According to r²SCAN, a (100)-oriented surface of tetragonal Ni₂RhRu (I4̄m2) (5.4 Å thin film) has a surface formation energy of 2.8 J/m2.
According to SG4, orthorhombic AuCu₂RuLa₄ (Pmm2) has a N(E) within ~0.4 eV of EF of 0.821 states/eV per atom.
According to PET-OMAD-S+D3(BJ) (machine-learned potential), the (11-20) surface of AlGeP (P3m1) (5.9 Å film) has a surface formation energy of 1.3 J/m2.
At the GGA-PBEsol level, a neutral Cr-on-Ga antisite in CrPt6Ga (P4/mmm) (32-atom cell) shows a N(E) within ~0.4 eV of EF of 0.972 states/eV per atom, a spin polarisation of the electronic states near the Fermi level of 48.58 %, a total spin magnetic moment of the cell of 12.52 μB and a maximum local spin moment of 2.679 μB.
According to r²SCAN, a neutral Mg interstitial (Mgᵢ) in trigonal PbMg₂F₆ (P3̄1m) (27 atoms per supercell) has a maximum host-atom displacement Δr_max of 1.500 Å.
According to r²SCAN, S substituting for N (next to 3 Hf and 3 Nb) in HfTiNbN3 (P3m1) (1 in 27) has a unit-cell edge length a of 3.135 Å, a c-axis lattice parameter of 7.648 Å, a mean distance between the dopant and its 6 nearest neighbours of 2.460 Å and an atomic volume change ΔΩ/Ω0 of 1.971 %.
At the HSE12s level, a (10-10) film of Mg6MnGa2 (about 14 Å thick (on the ordered crystal's own axes)) (remark: not the ground state) shows a N(E) within ~0.2 eV of EF of 0.408 states/eV per atom, a spin polarisation of the electronic states near the Fermi level of 1.38 % and a maximum local spin moment of 4.538 μB.
According to HSE03, β-Mo₂HfO₈ has a calculated E_gap of 4.1 eV.
At the r²SCAN level, neutral Ir on the Mg site (Ir_Mg) in trigonal ZnCuIrY₃Mg₃ (P3) (27 atoms per supercell) shows a N(E) within ~0.4 eV of EF of 0.698 states/eV per atom.
At the HISS level, a neutral K-on-Na antisite in KNaLi2S2 (P4mm) (24-atom cell) shows a calculated largest spacing between adjacent energy levels near the Fermi level of 4.392 eV and a calculated energy separation between the highest filled and lowest empty states of 4.392 eV.
According to HSE06, a substitutional Cl impurity at the O site (Cl_O) (next to 1 Cu and 2 Mo) in MoCuO₄-III (P1̄) (6.25% Cl-doped) (remark: not the ground state) has a total spin magnetic moment of the cell of 3 μB.
At the r²SCAN level, orthorhombic Ir₅Mn (Cmmm) (remark: doubtful: it includes the strain energy of another functional's geometry) shows a ΔEf of -0.1 eV atom⁻¹.
According to PET-OMat-S+D3(BJ) (machine-learned potential), orthorhombic Ga₃In₂PAs₄ (Imm2) has a compression modulus of 62 GPa.
At the r²SCAN level, a substitutional Li impurity at the Na site (Li_Na) in monoclinic VNaO₂F₂ (P2₁) (on 1 of 4 sublattice sites) shows a calculated largest spacing between adjacent energy levels near the Fermi level of 2.517 eV and a calculated energy separation between the highest filled and lowest empty states of 2.517 eV.
According to r²SCAN+rVV10, a (101̄0)-oriented surface of trigonal K₂CsAt₃ (P3̄m1) (13.5 Å thin film) has an electron affinity of 1.9 eV.
At the GGA-PBEsol level, a neutral O interstitial in BaCrSeO6 (C2) (27-atom cell, from the pure elements) shows a ΔEf of 0.8 eV.
According to HSE06, a sheet of Ta₂Se has an electron work function of 3.6 eV.
According to PET-OMat-S (machine-learned potential), the (100) surface of B19 TiPd (Pmma) (9.1 Å film) has a surface formation energy of 1.6 J/m2.
According to r²SCAN, monoclinic Cu₂NaKRb₂As₂ (Pm) has a polycrystalline transverse sound velocity of 1.473 km s⁻¹ and an elastic-constant Debye temperature TD of 161.2 K.
According to rev-vdW-DF2, a neutral Se-on-S antisite (site 2 of 2) in Hf4S2Se5Te (P3m1) (48-atom cell, from the pure elements) (remark: doubtful: it includes the strain energy of another functional's geometry) has a ΔEf of 0.5 eV.
At the r²SCAN level, orthorhombic NiCoGe₄ (Fmmm) shows a unit-cell edge length a of 8.134 Å, a lattice parameter b of 8.134 Å and a c-axis lattice parameter of 10.20 Å.
At the GGA-PBEsol level, neutral Yb on the Ni site (Yb_Ni) in half-Heusler NiYbSb (24 atoms per supercell) shows an average outward movement of the atoms coordinating the defect site of 0.164 Å and a maximum host-atom displacement Δr_max of 0.179 Å.
At the HSE06 level, a (112̄0)-oriented surface of rhombohedral SnPb₄SSe₄ (R3m) (6.4 Å thin film) shows a calculated minimum vertical band gap of 1.138 eV.
According to HSE06, neutral C on the Ge site (C_Ge) (site 3 of 6) in monoclinic Ge₆Si₅C₃ (Cm) (28-atom simulation cell, with respect to the elemental phases) (remark: doubtful: it includes the strain energy of another functional's geometry) has a ΔEf of 1.7 eV.